cubic Zr₃HfN (#221) by r2SCAN meta-GGA -> unscreened Drude ħω_p 4.33 eV, lowest plasmon energy 12.81 eV, solar absorptance of an opaque sample 43 %, VLT (10 nm film) 23 %, average interband ε₂ between 800 and 2500 nm 30
TiPd2Cu (P4/mmm) by r2SCAN meta-GGA -> unscreened Drude ħω_p 4.13 eV, minimum unscreened plasma energy over polarizations 3.63 eV, lowest plasmon energy 10.14 eV, solar absorptance of an opaque sample 45 %, VLT (10 nm film) 19 %, spectral width of the indefinite-permittivity range 0.00 eV
rhombohedral Al₂Ga₂Ag (#166) by r2SCAN meta-GGA -> unscreened Drude ħω_p 9.32 eV, minimum unscreened plasma energy over polarizations 8.89 eV, lowest plasmon energy 13.24 eV, Q_LSP (−ε′/ε″) at 633 nm 2.3, solar absorptance of an opaque sample 10 %, VLT (10 nm film) 9 %
hexagonal BiAgEu (#194) by r2SCAN+rVV10 -> unscreened Drude ħω_p 1.62 eV, minimum unscreened plasma energy over polarizations 1.15 eV, lowest plasmon energy 11.58 eV, solar absorptance of an opaque sample 55 %, VLT (10 nm film) 17 %, spectral width of the indefinite-permittivity range 0.00 eV